First-principles data

Formula & Case & Method & Remark & ²⁹Si A-tensor principal component of least magnitude [MHz] & ²⁹Si principal hyperfine coupling constant (intermediate in magnitude) [MHz] & Largest-magnitude principal component of A(²⁹Si) [MHz] \\
\hline
silicon & Au_Si-Al_Si complex, charge +1, spin 1/2, about Cs symmetry, nucleus: Si with 4 Si at 2.35 to 2.36 Å, 3.74 Å from the atom with the most spin, mean of 2 alike & HSE & the isotropic part lacks core polarization & -7.91 & -8.40 & -21.4 \\